Simulation summary

Re diffusion in fcc Rh (bulk); PBEsol (remark: the same calculation in r2SCAN missed its lab check); E(substitutional Re) − E(most stable Re state there): 0.00 eV